First-principles data

ErPtSn [P-62m], 119Sn Mössbauer spectrum / DFT (r2SCAN) / isomer shift against CaSnO3 or SnO2 (Sn): 1.60 mm/s / quadrupole splitting (Sn): -0.65 mm/s / field gradient Vzz (Sn): 7.32 ×10²¹ V/m² / field gradient's asymmetry (Sn): 0.63
cubic ZrRhCuSn [F-43m, cubic], 119Sn Mössbauer resonance / DFT (r2SCAN) / isomer shift against CaSnO3 or SnO2 (Sn): 1.26 mm/s / quadrupole splitting (Sn): 0.00 mm/s
rhombohedral Zr3Ru4Sn [R-3m, rhombohedral], 119Sn Mössbauer resonance / DFT (r2SCAN) / isomer shift against CaSnO3 or SnO2 (Sn): 1.33 mm/s / quadrupole splitting (Sn): -0.14 mm/s / field gradient Vzz (Sn): 1.72 ×10²¹ V/m² / field gradient's asymmetry (Sn): 0.00
AuInSn [Pnma], 119Sn Mössbauer spectrum / DFT (r2SCAN) / isomer shift against CaSnO3 or SnO2 (Sn): 2.46 mm/s / quadrupole splitting (Sn): -0.12 mm/s / field gradient Vzz (Sn): 1.28 ×10²¹ V/m² / field gradient's asymmetry (Sn): 0.86
orthorhombic La5Sn2P2 [Cmce, orthorhombic], 119Sn Mössbauer resonance / r2SCAN+rVV10 / isomer shift against CaSnO3 or SnO2 (Sn): 1.90 mm/s / quadrupole splitting (Sn): -1.25 mm/s / field gradient Vzz (Sn): 14.8 ×10²¹ V/m² / field gradient's asymmetry (Sn): 0.32
orthorhombic SnAs3 [Pmm2, orthorhombic], 119Sn Mössbauer resonance / DFT (r2SCAN) / isomer shift against CaSnO3 or SnO2 (Sn): 2.45 mm/s / quadrupole splitting (Sn): -0.53 mm/s / field gradient Vzz (Sn): 6.45 ×10²¹ V/m² / field gradient's asymmetry (Sn): 0.05
tetragonal Ba2Pt4SnSb3 [P-4m2, tetragonal], 119Sn Mössbauer resonance / DFT (r2SCAN) / isomer shift against CaSnO3 or SnO2 (Sn): 1.95 mm/s / quadrupole splitting (Sn): 1.18 mm/s / field gradient Vzz (Sn): -14.2 ×10²¹ V/m² / field gradient's asymmetry (Sn): 0.00
Mg2Co3Sn [R-3m], 119Sn Mössbauer spectrum / DFT (r2SCAN) / isomer shift against CaSnO3 or SnO2 (Sn): 1.58 mm/s / quadrupole splitting (Sn): 1.41 mm/s / field gradient Vzz (Sn): -17.0 ×10²¹ V/m² / field gradient's asymmetry (Sn): 0.00
rhombohedral K2HgSnI6 [R3, rhombohedral], 119Sn Mössbauer resonance / r2SCAN+rVV10 / isomer shift against CaSnO3 or SnO2 (Sn): 3.78 mm/s / quadrupole splitting (Sn): 0.23 mm/s / field gradient Vzz (Sn): -2.78 ×10²¹ V/m² / field gradient's asymmetry (Sn): 0.00
hexagonal Nb2Fe3Sn [P63/mmc, hexagonal], 119Sn Mössbauer resonance / DFT (r2SCAN) / isomer shift against CaSnO3 or SnO2 (Sn): 1.39 mm/s / quadrupole splitting (Sn): 0.19 mm/s / field gradient Vzz (Sn): -2.25 ×10²¹ V/m² / field gradient's asymmetry (Sn): 0.00
PdSnSb [P21/c], 119Sn Mössbauer spectrum / DFT (r2SCAN) / isomer shift against CaSnO3 or SnO2 (Sn): 2.29 mm/s / quadrupole splitting (Sn): -1.56 mm/s / field gradient Vzz (Sn): 16.6 ×10²¹ V/m² / field gradient's asymmetry (Sn): 0.92
tetragonal La2Cu3Ga4Sn [P-4m2, tetragonal], 119Sn Mössbauer resonance / DFT (r2SCAN) / isomer shift against CaSnO3 or SnO2 (Sn): 1.76 mm/s / quadrupole splitting (Sn): 0.77 mm/s / field gradient Vzz (Sn): -9.33 ×10²¹ V/m² / field gradient's asymmetry (Sn): 0.00
cubic CaNi4Sn [F-43m, cubic], 119Sn Mössbauer resonance / DFT (r2SCAN) / isomer shift against CaSnO3 or SnO2 (Sn): 1.79 mm/s / quadrupole splitting (Sn): 0.00 mm/s
CaAg6Sn2 [P4/mmm], 119Sn Mössbauer spectrum / DFT (r2SCAN) / isomer shift against CaSnO3 or SnO2 (Sn): 1.87 mm/s / quadrupole splitting (Sn): -0.81 mm/s / field gradient Vzz (Sn): 9.82 ×10²¹ V/m² / field gradient's asymmetry (Sn): 0.00
NP-LaPdSn, 119Sn Mössbauer resonance / DFT (r2SCAN) / isomer shift against CaSnO3 or SnO2 (Sn): 1.81 mm/s / quadrupole splitting (Sn): -0.73 mm/s / field gradient Vzz (Sn): 8.74 ×10²¹ V/m² / field gradient's asymmetry (Sn): 0.13
rhombohedral SnSbSe3 [R3m, rhombohedral], 119Sn Mössbauer resonance / r2SCAN+rVV10 / isomer shift against CaSnO3 or SnO2 (Sn): 2.73 mm/s / quadrupole splitting (Sn): 0.01 mm/s / field gradient Vzz (Sn): -0.153 ×10²¹ V/m² / field gradient's asymmetry (Sn): 0.00
tetragonal PbCdSnBr6 [P42nm, tetragonal], 119Sn Mössbauer resonance / r2SCAN+rVV10 / isomer shift against CaSnO3 or SnO2 (Sn): 4.22 mm/s / quadrupole splitting (Sn): 0.18 mm/s / field gradient Vzz (Sn): -2.14 ×10²¹ V/m² / field gradient's asymmetry (Sn): 0.16
tetragonal FeCuSn4 [I4/mcm, tetragonal], 119Sn Mössbauer resonance / DFT (r2SCAN) / isomer shift against CaSnO3 or SnO2 (Sn): 2.23 mm/s / quadrupole splitting (Sn): -0.72 mm/s / field gradient Vzz (Sn): 7.65 ×10²¹ V/m² / field gradient's asymmetry (Sn): 0.94
orthorhombic V6GaSn [Amm2, orthorhombic], 119Sn Mössbauer resonance / DFT (r2SCAN) / isomer shift against CaSnO3 or SnO2 (Sn): 1.47 mm/s / quadrupole splitting (Sn): 0.03 mm/s / field gradient Vzz (Sn): -0.37 ×10²¹ V/m² / field gradient's asymmetry (Sn): 0.52
tetragonal TlBiSnCl6 [P42nm, tetragonal], 119Sn Mössbauer resonance / r2SCAN+rVV10 / isomer shift against CaSnO3 or SnO2 (Sn): 4.29 mm/s / quadrupole splitting (Sn): 0.20 mm/s / field gradient Vzz (Sn): -2.34 ×10²¹ V/m² / field gradient's asymmetry (Sn): 0.33
monoclinic Rb2Pu2SnSe6 [C2/m, monoclinic], 119Sn Mössbauer resonance / r2SCAN+rVV10 / isomer shift against CaSnO3 or SnO2 (Sn): 1.59 mm/s / quadrupole splitting (Sn): 0.30 mm/s / field gradient Vzz (Sn): -3.47 ×10²¹ V/m² / field gradient's asymmetry (Sn): 0.60
monoclinic K2Sc2SnSe6 [C2/m, monoclinic], 119Sn Mössbauer resonance / r2SCAN+rVV10 / isomer shift against CaSnO3 or SnO2 (Sn): 1.34 mm/s / quadrupole splitting (Sn): 0.29 mm/s / field gradient Vzz (Sn): -3.37 ×10²¹ V/m² / field gradient's asymmetry (Sn): 0.45
orthorhombic K2SnHCl5 [Cmc21, orthorhombic], 119Sn Mössbauer resonance / r2SCAN+rVV10 / isomer shift against CaSnO3 or SnO2 (Sn): 4.37 mm/s / quadrupole splitting (Sn): 0.60 mm/s / field gradient Vzz (Sn): -7.08 ×10²¹ V/m² / field gradient's asymmetry (Sn): 0.35
trigonal Ca2Pd6Sn [P-3m1, trigonal], 119Sn Mössbauer resonance / DFT (r2SCAN) / isomer shift against CaSnO3 or SnO2 (Sn): 1.68 mm/s / quadrupole splitting (Sn): 1.10 mm/s / field gradient Vzz (Sn): -13.3 ×10²¹ V/m² / field gradient's asymmetry (Sn): 0.00